DFT results

According to PBEsol on HSE06 geometries, a defect pair of a Ca-for-Ga substitution and a Ca-for-Ga substitution in gallium mononitride (GaN) (charge -1, spin 1/2, about Cs symmetry, nucleus: Ga with 4 N at 1.94 to 1.95 Å, 4.49 Å from the atom with the most spin, mean of 2 alike) has an e²qQ/h for ⁶⁹Ga of -3.22 MHz and a Voronoi spin population of the atom of 0.000 electrons.